GGA-PBEsol predicts that intermetallic Ba4Zn2AgAl (Pmm2, orthorhombic) has a formation enthalpy of -0.2 eV atom⁻¹.
TM gives Sr2SnO4 (distrontium stannate) (P42/ncm, tetragonal) (remark: doubtful: it includes the strain energy of another functional's geometry) a formation enthalpy of -2.6 eV atom⁻¹.
WC predicts that lithium lutetium sulfide (LiLuS2) (I41/amd, tetragonal) (remark: doubtful: it includes the strain energy of another functional's geometry) has a formation enthalpy of -1.9 eV atom⁻¹.
r²SCAN predicts that HfTiN2Se (C2/m, monoclinic) has a formation enthalpy of -1.7 eV atom⁻¹.
GGA-PBEsol gives intermetallic Co4Pt5Ni4 (I4/m, tetragonal) a formation enthalpy of 0.0 eV atom⁻¹.
r²SCAN predicts that ordered Zr0.5Ti0.5AsTe (Imm2, orthorhombic) (remark: doubtful: it includes the strain energy of another functional's geometry) has a formation enthalpy of -0.9 eV atom⁻¹.
GGA-PBEsol predicts that calcium tin selenide (Ca2SnSe4) (Pbam, orthorhombic) has a formation enthalpy of -1.3 eV atom⁻¹.
GGA-PBEsol predicts that Al2BP2As (I-4m2, tetragonal) has a formation enthalpy of -0.2 eV atom⁻¹.
HSE gives intermetallic PdAuNiSn2 (P3m1, trigonal) (remark: doubtful: it includes the strain energy of another functional's geometry) a formation enthalpy of -0.3 eV atom⁻¹.
PET-OMAD-S+D3(BJ) (machine-learned potential) predicts that Cu3VSTe3 (R3m, rhombohedral) has a formation enthalpy of -0.2 eV atom⁻¹.
GGA-PBEsol gives Ga2Mg3Bi3 (Fmmm) a formation enthalpy of -0.1 eV atom⁻¹.
r²SCAN gives CsBrF2 (P63/mmc) a formation enthalpy of -1.9 eV atom⁻¹.
r²SCAN gives BeNaAgSiSe4 (I-4, tetragonal) a formation enthalpy of -0.7 eV atom⁻¹.
SCAN+rVV10 predicts that HfP2O6ClF (P3m1) has a formation enthalpy of -2.8 eV atom⁻¹.
GGA-PBEsol gives ordered Cd0.4Zn0.6Te0.2S0.2Se0.6 (Pm, monoclinic) a formation enthalpy of -0.6 eV atom⁻¹.
DFT-LDA gives a 2D form of MnS2 (manganese disulphide) (P63mc, hexagonal) (1 monolayer) (remark: doubtful: it includes the strain energy of another functional's geometry) a formation enthalpy of -0.6 eV atom⁻¹.
DFT-LDA gives ordered Zn0.25Cd0.25Hg0.5Te (P-42m, tetragonal) (remark: doubtful: it includes the strain energy of another functional's geometry) a formation enthalpy of -0.2 eV atom⁻¹.
r²SCAN gives ScPd3Au3 (R-3) a formation enthalpy of -0.5 eV atom⁻¹.
HSE predicts that Rb2HfCl6 (R-3) (remark: doubtful: it includes the strain energy of another functional's geometry) has a formation enthalpy of -2.1 eV atom⁻¹.
BLYP predicts that TiIrO4 (I41md) has a formation enthalpy of -2.1 eV atom⁻¹.
mBEEF predicts that BaCuSbTe3 (P21/m, monoclinic) (remark: doubtful: it includes the strain energy of another functional's geometry) has a formation enthalpy of -0.7 eV atom⁻¹.
HSE predicts that Ti4AlSiN2 (P-6m2, hexagonal) (remark: doubtful: it includes the strain energy of another functional's geometry) has a formation enthalpy of -1.3 eV atom⁻¹.
PET-OMat-S (machine-learned potential) predicts that Sn2Si5C (Pm, monoclinic) has a formation enthalpy of 0.3 eV atom⁻¹.
r²SCAN+D3(BJ) gives γ-Ba4Ta2O9 (P63/m, hexagonal) (remark: doubtful: it includes the strain energy of another functional's geometry) a formation enthalpy of -3.3 eV atom⁻¹.